DFT results

Indium hopping between interstitial positions in AlN (q=+3) was studied in HSE (remark: r2SCAN's barrier changed by +0.38 eV from the smaller supercell to the larger, so it may not be converged in the cell's size; In r2SCAN a form with the displaced host atom further from the guest, or the host further rearranged, lies up to 0.3 eV below the lowest compact form; r2SCAN's value in the smaller cell, where this and the later corrections are taken, differs from the larger cell's by 0.31 eV; this method missed its lab check), where its migration barrier in the (0 0 1) plane equals 1.95 eV. Within r²SCAN, carbon hopping between interstitial positions in Ni is found to have an E_m (3D) of 1.62 eV. Nickel hopping between interstitial positions in O₃SrTi (tetragonal, q=+2) was studied in RPA+ on HSE06's orbitals (remark: At the highest saddle the closed shell isn't the lowest electronic state; If the spin changes on the way, to 2 unpaired electrons, the barrier in r2SCAN could be as low as 1.77 eV; If the spin changes on the way, to 2 unpaired electrons, the barrier in HSE06 could be as low as 1.78 eV; this method missed its lab check), where its E_m (3D) equals 2.86 eV. Within RPA+ on r2SCAN's orbitals, Cu migration by the interstitial mechanism in ZnSe (zinc-blende, charge +1) (remark: this method missed its lab check) is found to have an E_m (3D) of 0.32 eV. Within CCSD(T) embedded in RPA+, nitrogen hopping between interstitial positions in O₃Y₂ (bixbyite, q=-3) (remark: In r2SCAN a form with the displaced host atom further from the guest, or the host further rearranged, lies up to 0.3 eV below the lowest compact form; this method missed its lab check) is found to have an E_m (3D) of 2.17 eV. Al migration by the interstitial mechanism in SiGe (ordered zinc-blende, charge +1) was studied in CCSD(T) embedded in RPA+ (remark: At the highest saddle the closed shell isn't the lowest electronic state; If the spin changes on the way, to 2 unpaired electrons, the barrier in r2SCAN could be as low as 1.22 eV; HSE06's gap at that k-point is only 0.37 eV in one structure, and the RPA is unsure at small gaps; The program warned of gap_may_close; The region's orbitals weren't clearly set apart from the rest in both structures, so the two regions may not be alike; The program warned of embedding_orbital_count_uncertain and gap_may_close), where its E_m (3D) equals 1.28 eV. Within r²SCAN, Fe migration by the interstitial mechanism in YOF (space group R-3m) (rhombohedral, charge +1, unpaired electrons: 3) is found to have a migration barrier in the (0 0 1) plane of 2.53 eV and an upper-bound migration barrier for 3D percolation of 3.27 eV. Boron hopping between interstitial positions in O₂Sn (space group P4₂/mnm) (rutile, q=+3) was studied in r²SCAN, where its barrier to migration in the [0 0 1] direction equals 0.98 eV and its upper-bound migration barrier for 3D percolation equals 2.32 eV.